When a Ga atom (bonded to 4 O at 1.83 to 1.87 Å) in amorphous InGaZnO4 (defect-free, quenched sample 7) is calculated with r2SCAN with semicore states (remark: such values missed their lab check; a learned potential made the glass), the ⁷¹Ga quadrupole coupling C_Q (eQV_zz/h) is -14.1 MHz.

We ran r2SCAN on r2SCAN+rVV10 geometries on the reaction Si-CH3 + H2O → Si-OH + CH4 of one molecule with one Si-CH3 bond in organosilicate glass (SiCOH) with two methyl groups to three Si (modelled as Si27C18O45H54) (at one 1.84 Å bond picked for a low product, with the attacked Si bonded to 3 O and 1 C, and the leaving C to 3 H and 1 Si at angles of 107°, 112° and 113° to the bond) (remark: not checked against measurements; the glass is a bond-switching model) and found that its pre-reactive complex energy relative to the separated reactants (free molecule and empty glass) is -0.08 eV.

We ran HSE06 on a Ga-site vacancy next to a F-on-O substitution (V<sub>Ga</sub>–F<sub>O</sub>) in β-Ga<sub>2</sub>O<sub>3</sub> (C2/m) (charge +1, spin 3/2, on the Ga site with 4 O at a mean 1.84 Å and the O site with 3 Ga at a mean 1.91 Å, about Cs symmetry, nucleus: O with 2 Ga at 1.87 to 1.99 Å, with the most spin, mean of 2 alike) (remark: the ground state is unsure) and found that its p-projected spin magnetization within the atom's PAW sphere is 0.716 electrons.

When the Ge-N bond-breaking reaction in wet etching of an oxidized germanium nitride surface (modeled as the cluster Ge(OH)<sub>3</sub>-NHGe(OH)<sub>3</sub>) by aqueous HF<sub>2</sub>⁻ (1 M etchant, 3 more waters treated explicitly, associative channel) is calculated with ωB97M-V/SMD//B3LYP-D4 (remark: this method missed its lab check), the Gibbs energy of activation at 25 °C taken as the largest increase from the reactants or any preceding minimum is 27.6 kJ/mol and the base-10 logarithm of the per-bond Eyring rate in s⁻¹ at 25 °C and an etchant concentration of 1 mol L⁻¹ is 8.0.

When the gas-phase reaction FeCp2 → FeCp + Cp is calculated with a collision-limit estimate on PBE0-D3(BJ) (remark: not checked against measurements; a ground state's spin is unsure), the common logarithm of an upper bound on the high-pressure-limit rate constant in s⁻¹ at 200 °C is -18.9, the common logarithm of an upper bound on the high-pressure-limit rate constant in s⁻¹ at 300 °C is -11.6 and the common logarithm of an upper bound on the high-pressure-limit rate constant in s⁻¹ at 400 °C is -6.5.

When an isolated pair of neutral Ne and Se atoms (lowest electronic state found, spin-unrestricted) is calculated with scalar-relativistic r2SCAN, the net unpaired electron count at an internuclear distance of 3 Å is 2.

We ran scalar-relativistic r2SCAN on a free pair of neutral technetium and mercury atoms (lowest unrestricted SCF solution located) and found that its net unpaired electron count at an internuclear distance of 1 Å is 3, its net unpaired electron count at an internuclear distance of 1.1 Å is 3, its net unpaired electron count at an internuclear distance of 1.2 Å is 3, its net unpaired electron count at an internuclear distance of 1.3 Å is 3, its net unpaired electron count at an internuclear distance of 1.4 Å is 3 and its net unpaired electron count at an internuclear distance of 1.5 Å is 3.

When a Zn atom (bonded to 4 O at 1.89 to 2.07 Å) (the higher in coupling of 2 such) in a-InGaZnO (In:Ga:Zn = 2:1:1) (quenched, defect-free, sample ID 7) is calculated with r2SCAN with semicore states (remark: such values missed their lab check; a learned potential made the glass), the nuclear quadrupole coupling constant C_Q of ⁶⁷Zn is 27.8 MHz.

We ran ωB97M-V//r2SCAN+rVV10 on Ti(NMe2)4 adsorbed on bare MgO(100) (molecularly adsorbed at 0.71 per nm²) (remark: not checked against measurements) and found that its E<sub>ads</sub> (negative for stable adsorption) is -1.27 eV.

We ran r2SCAN molecular dynamics on one impact of a neutral 25 eV Ar atom on Mo(110), with half a layer of O in threefold hollows (2×1) (incident along the normal, aimed at a point 0.1 Å from the highest Mo atom, on a line that passes 1.77 Å from O 1.1 Å above the top and 1.78 Å from O 1.1 Å above the top, slab at 0 K, depths below the host's highest atom, negative above it) (remark: one trajectory, not a mean) and found that its slab kinetic energy at 144.2 fs is 4.82 eV and its slab kinetic energy at 311.1 fs is 5.62 eV.

When cyclo[CH<sub>2</sub>CH<sub>2</sub>CH<sub>2</sub>CHCHCH](ads) on TiN(100), N/Ti-terminated is calculated with rev-vdW-DF2, the q<sub>ads</sub> (Bader) is -0.57 e, the adsorption-induced work function change at a coverage of one adsorbate per 1.07 nm² is 0.10 eV and the highest harmonic wavenumber of the adsorbate is 3052 cm⁻¹.

When gaseous B(NHMe)3⁺ (doublet, cation of: tris(methylamino)borane) is calculated with ωB97X-D3(BJ), the center-to-ligand d<sub>min</sub>(B–N) is 1.407 Å, the maximum B–N distance (central atom to ligand) is 1.493 Å, the smallest N–B–N bond angle is 117 deg and the largest nitrogen–boron–nitrogen bond angle is 126 deg.